1. TiCl4 adsorbed on hydroxylated wurtzite ZnO(0001), with 5.6 bridging OH per nm², coverage 0.92 per nm², intact: r²SCAN+rVV10 (remark: the slab has an unscreened polarization field; a bond of the surface opens) net QTAIM charge of the adsorbate -0.46 e, vacuum-level change caused by the adsorbate 1.97 eV
2. IGZO (space group P2/m), substitutional platinum on the gallium site, Ga and Zn ordered in rows, charge 0, spin 1/2, about Cs symmetry, nucleus: O with 2 Zn at 1.97 Å, 1 Ga at 2.02 Å and 1 Pt at 2.18 Å, 2.18 Å from the atom with the most spin: DD-PBE0 on HSE06 geometries ¹⁷O Fermi contact term -104 MHz, ¹⁷O anisotropic hfi parameter (A∥ − a)/2 -38.3 MHz, ¹⁷O quadrupolar coupling constant CQ -4.38 MHz, ∫(ρ↑ − ρ↓) dV over the atom's Voronoi cell 0.230 electrons
3. α-cristobalite SiO2 cut along the (101) plane and hydroxylated to 4.9 Q³ Si–OH groups per nm², etch step (*O)2TiF2 + HCl(g) → (*O)TiClF2 + *OH (HCl breaking the Ti-O back bond; once the site has reacted with 1 HF; Ti in place of the reacting Si atom; the site also has a dative bond to *OH), in-plane cell area of 1.63 nm²: r²SCAN+rVV10 (remark: not checked against measurements; other bonds change too) energy change on forming the product from the separated reactants at the most favourable site identified -0.37 eV
4. Si dangling bond with three C back bonds near the interface of SiO2 on 4H-SiC{0001} polar faces, 0.8 Å into the 4H-SiC from interface 1, the Si face, (0001), of 4H-SiC against SiO2, total charge 0, reaction: Si• + NH3 → Si-NH2 + H: HISS (remark: one path at one site in one model; an end point may not be fully relaxed; the path dips below its start; not checked against measurements) reaction energy, ΔE 1.88 eV
5. ruthenium (space group P63/mmc), free-standing (0001) slab, 0.64 nm thick,, 3 atomic planes, ordered array of 7.9 O adatoms per nm² on the upper surface: r²SCAN relaxed interlayer distance between layers 1 and 2 from the top 2.119 angstrom, relaxed interlayer distance between layers 2 and 3 from the top 2.066 angstrom
6. magnesium oxide, magnesium monovacancy, charge +1, spin 3/2, about C2v symmetry, nucleus: O with 5 Mg at 2.12 to 2.23 Å, 2.97 Å from the atom with the most spin: HSE06 (remark: HSE06, which gave the structure, may spread the hole too far) p-projected spin magnetization within the atom's PAW sphere 0.588 electrons
7. sixfold-coordinated site on the α-AlF3 (01-12) surface, ligand transfer F* + SiCl4 → Cl* + SiFCl3, which hands Cl to a top Al atom (originally bonded to 6 F; already with 2 Cl in place of as many F), cell area 1.92 nm²: ωB97M-V//r²SCAN+rVV10 (remark: r2SCAN+rVV10 missed its lab check on barriers; the products lie above the transition state; the saddle covers only part of the step) activation energy Ea, referenced to the adsorbed state 0.72 eV, TS energy relative to separated reactants 0.05 eV
8. C (space group Fd-3m), Ti on C's site: r²SCAN unpaired electron count at charge +1 1, unpaired electron count at charge 0 0.0, unpaired electron count at charge -1 1, local magnetic moment on the Ti atom in charge state +1, within its PAW sphere 0.30 μB, local magnetic moment on the Ti atom in charge state -1, within its PAW sphere 0.74 μB
9. amorphous indium gallium zinc oxide with an atomic ratio of In:Ga:Zn = 2:1:2, O atom (bonded to 3 In; 2.96 Å from the defect) at an O vacancy holding two H (charge 0; as two H on metals; the missing O was bonded to 3 In and 1 Ga; nearest metals Ga at 1.9 Å, In at 2.3 Å, In at 2.6 Å, In at 2.6 Å and Ga at 3.3 Å): LAK on r²SCAN geometries (remark: such values missed their lab check; a learned potential made the glass) ¹⁷O quadrupolar coupling constant C_Q 4.79 MHz
10. gas-phase reaction InCp + HF → InF + CpH: r²SCAN-D4//PBE0-D3(BJ) (remark: not checked against measurements) heat of reaction at 298 K (ΔH, negative if exothermic) 11.0 kJ mol⁻¹
11. gas-phase dissociative ionization e⁻ + SiMe3(NEtMe) → SiMe3 + NEtMe⁺ (rearranged) + 2 e⁻: ωB97M-V//ωB97X-D3(BJ) (remark: not checked against measurements) 0 K thermochemical threshold energy 9.30 eV
12. Ni⁻ + PH3 channel in DEA to Ni(PH3) in the gas phase: B2GP-PLYP-D3(BJ)//ωB97X-D3(BJ) (remark: not checked against measurements; the double hybrid and the other functionals disagree) 0 K thermochemical threshold energy 1.04 eV
13. elementary step SiBrI3* + * → SiBrI2* + I* on TaSi2(10-12) with Si termination: rev-vdW-DF2 (remark: not checked against measurements; the surface itself rearranges) reaction energy at infinite separation of the adsorbed species -1.70 eV
14. clean Al(110) surface after uptake of 13.3 Br atoms/nm², removal of one surface atom as AlBr(g), cell area 0.90 nm²: r²SCAN+rVV10 (remark: not checked against measurements; a rebuilt layer, which a real surface needn't reach; an upper bound) E_rem, lowest value among the sites found, any ligands sourced from the surface 2.72 eV
15. the gas-phase reaction HCl + cyclo[OSiH2OSiH2] → HOSiH2OSiH2Cl, second reactant: a molecular model of a siloxane ring of two Si; surface modeled: silica: transition-state theory with Eckart tunneling on PBE0-D3(BJ)//ωB97X-D3(BJ) (remark: not checked against measurements; part of the path wasn't followed, so the barrier may be higher) log10 rate constant (cm3 molecule-1 s-1, 100 °C, high-P limit) -16.5, log10 rate constant (cm3 molecule-1 s-1, 200 °C, high-P limit) -15.7, log10 rate constant (cm3 molecule-1 s-1, 300 °C, high-P limit) -15.1, log10 rate constant (cm3 molecule-1 s-1, 400 °C, high-P limit) -14.7
16. gas-phase electron-impact dissociative ionization e + BBr2(SH) → BBr(SH)⁺ + Br + 2e: PBE0-D3(BJ)//ωB97X-D3(BJ) (remark: not checked against measurements) 0 K thermochemical threshold energy 11.39 eV
17. vacant O site with nitrogen introduced, located close to where amorphous Al2O3 meets the (001) face of bixbyite In2O3, depth in a-Al2O3 = 0.1 Å, relative to interface 1: HISS (remark: one site in one model; shallow levels aren't counted; includes a wider rearrangement of the stack) ground-state defect charge q for εF at the valence-band maximum of In2O3 (bixbyite) 3 e, most stable charge state for EF at the bixbyite In2O3 CBM -1 e
18. non-crystalline In-Zn oxide of metal composition In:Zn = 1:1, In atom (bonded to 5 O; 3.19 Å from the defect) at an O vacancy holding one H (charge +1; as H on metal; the missing O was bonded to 4 In; nearest metals In at 2.1 Å, In at 2.2 Å, In at 2.8 Å, Zn at 3.2 Å and In at 3.2 Å): HSE06 on r²SCAN geometries (remark: such values missed their lab check, which had only other elements; a learned potential made the glass; includes a lasting rearrangement of the glass) quadrupole coupling constant C_Q of ¹¹⁵In 241 MHz
19. tetragonal (P42/nmc) Hf0.5Zr0.5O2 with Ge on 6.25% of the cation sites and uncompensated vacancies on 3.12% of the O sites, stress-free, one quasi-random Hf15Zr15Ge2O62 cell: r²SCAN+rVV10 (remark: this method missed its lab check; the cell is held, and may deform if free) average low-frequency dielectric constant at constant strain 40.2, lowest eigenvalue of the clamped static dielectric tensor 19.7, middle principal static relative permittivity at fixed strain 47.8, greatest principal value of the static relative permittivity tensor at zero strain change 53.1
20. silicon (100) surface, 2×1 dimer reconstruction, with one hydrogen atom on each dimer atom, reaction Si-H* + MoCl5 → Si-MoCl4* + HCl at a full inhibitor layer of butylphosphonic acid (bound by BuPO3H2 + H* → PC4H10O3* + H2; 5.1 per nm²), less one molecule per cell,, supercell area of 1.18 nm²: HSE06-D3(BJ)//r²SCAN+rVV10 (remark: not checked against measurements; a higher saddle may lie on the way; an unconfirmed saddle; its electronic state is in doubt) activation energy Ea referenced to the adsorbed state 2.59 eV
21. aluminum nitride (space group P63mc), wurtzite-type, sheared along [0001] on (11-20) with the remaining stresses relaxed to zero: r²SCAN true shear stress at a shear strain of 21% 24.1 GPa, true shear stress at a shear strain of 24.5% 26.9 GPa
22. gas-phase reaction Al(N(CH3)2)Cl2 → AlHCl2 + CH3NCH2: RPBE//PBE0-D3(BJ) (remark: the same calculation in ωB97M-V missed its lab check on main-group barriers) enthalpy of activation at 298 K for a single step 145.2 kJ mol⁻¹
23. NO/Si0.5Ge0.5(100)-p(2×2), bare surface, buckled dimers, adsorbed as the whole molecule, 0.82 per square nanometre: RPBE-D3//r²SCAN+rVV10 (remark: the same calculation in r2SCAN+rVV10 missed its lab check; one random arrangement of the alloy; at best metastable, as a reacted form is lower in r2SCAN+rVV10; a bond of the surface opens) binding energy to the surface (negative if bound) -0.72 eV
24. Si2H6* + Br* → SiH3SiH2* + HBr* on the Si-terminated C49-TiSi2(021) surface (lattice parameters a < c < b): optB88-vdW//rev-vdW-DF2 (remark: not checked against measurements) reaction energy at infinite separation of the adsorbed species 0.69 eV